Simulation summary

formula & symmetry & case & method & result \\
\hline
Nb5YC6 & C2/m & - & GGA-PBEsol & magnetic moment 0.0 Bohr magnetons per atom \\
IrZrMgCa6 & P4/nmm & - & r2SCAN meta-GGA & magnetic moment 0.0 Bohr magnetons per atom \\
Re6BeCu2Te3S8 & C2/c & - & r2SCAN meta-GGA & computed band gap 1.1 eV \\
SnBa2SbO6 & P4/mmm & - & r2SCAN+rVV10, from the optical spectrum & intraband plasma energy ħω_p 2.99 eV \\
Cd2Li3SiAs & P-4m2 & (100) facet & r2SCAN meta-GGA & specific surface energy 0.7 J m-2 \\
InCdMg5NaO8 & Immm & - & r2SCANh & magnetic moment 0.0 Bohr magnetons per atom \\
garnet-type V3Sc2Na3O12 & - & - & r2SCAN meta-GGA & volume per atom 12 Å3/atom \\
Cu2SiTe3 & Cc & temperature: 900, bands: hse06, carriers: holes, doping: 19 & perturbation theory (r2SCAN) & electronic dielectric constant supplied to AMSET 14.6 \\
Ga2HgSi6Se2 & R-3m & - & r2SCAN+rVV10 & volume per atom 23 Å3/atom \\
BiSb2As & P4mm & - & G0W0@r2SCAN & G0W0 electron lifetime at 2 eV 15.8 fs; G₀W₀ IMFP for 2 eV electrons 19.0 nm; G₀W₀ IMFP for 5 eV electrons 2.1 nm; G0W0 hole lifetime at 2 eV 13.9 fs; G0W0 hole inelastic mean free path at 2 eV 12.4 nm \\
CdNa2Br4 & Pbam & - & DD-r2SCANH with spin-orbit coupling & computed band gap 5.5 eV \\
VAcO3 & Pm-3m & - & r2SCAN meta-GGA & bulk modulus B 193 GPa \\
CsIr3Te8 & Cm & no spin & r2SCAN meta-GGA & formation enthalpy -0.4 eV/atom \\
AlGaBeO4 & Pnma & (201) facet & r2SCAN meta-GGA & specific surface energy 1.8 J m-2 \\
Mn2AgLaSr3O9 & P321 & double counting: following, kelvin: 600 & r2SCAN+DMFT at 600 K & magnetic-ion character at the poorer band edge in DMFT, set to 0 if gapless or if a wide band determines the gap 19 % \\
Sc3Al & P63/mmc & - & a learned potential, at 300 K with vibrations, on a structure that the potential relaxed and DFT didn't & finite-temperature volume V at 300 K (MLIP, vibrations included) 21.86 Å3/atom \\
Al3BC & P63cm & - & HSE06 hybrid DFT & computed minimum direct energy gap 1.97 eV \\
Sr2AuP & Fm-3m & - & r2SCAN+rVV10 & formation enthalpy -1.0 eV/atom \\
VLi2HO2 & P-3m1 & - & HSE06 hybrid DFT & computed minimum direct energy gap 2.98 eV \\
Sr2Mg2O7B2 & R-3m & - & r2SCAN+rVV10 & formation enthalpy -2.9 eV/atom \\
NbBO4 & I41/a & - & HSE06 hybrid DFT & computed band gap 4.0 eV \\
double perovskite WCa3O6 & - & temperature: 300 & Boltzmann equation in the hybrid HSE06 & mean phonon thermal conductivity at 300 K from Boltzmann transport with the HSE06 hybrid functional 2.38 W m-1 K-1; lattice thermal conductivity along the least conductive direction at 300 K (BTE, HSE06) 2.33 W m-1 K-1; max/min LTC anisotropy at 300 K (DFT-HSE06 + BTE) 1.07; mean ratio of phonon linewidth to phonon frequency at 300 K from the Boltzmann equation with HSE06 force constants 4.45 %; relative coherence contribution to the lattice thermal conductivity at 300 K (BTE, HSE06) 27.01 % \\
Sn2TeS & Pmn21 & temperature: 900, bands: hse06, carriers: holes, doping: 19 & AMSET without the carriers' screening of phonons (r2SCAN's bands fitted to HSE06's, with spin-orbit coupling) & polar optical phonon (POP) fraction of intrinsic hole scattering at 900 K 82 %; hole POP scattering rate at 900 K (undoped crystal) 121.4 per ps; p-type Seebeck coefficient S (10¹⁹ cm⁻³, 900 K, AMSET) 355 μV/K \\
SO2 & Aea2 & - & BSE on r2SCAN & linear dichroism in S K-edge XAS 0.87 Mb; E_CBM − E_peak for the first S K-edge XANES peak (BSE) 5.8 eV \\